At the r2SCAN+U level, TlNiAu<sub>2</sub>O<sub>6</sub> in No. 15 shows a mean electron effective mass of 2.70 m_e.
According to r2SCAN+rVV10, KAgOsBr<sub>6</sub> in No. 149 has a mean electron effective mass of 1.90 m_e.
According to r2SCAN+rVV10, MgGaAlTe<sub>2</sub>Se<sub>2</sub> in No. 5 has a mean electron effective mass of 0.35 m_e.
At the r2SCAN+U level, Na3TiV3O8 in C2/m shows a mean electron effective mass of 2.60 m_e.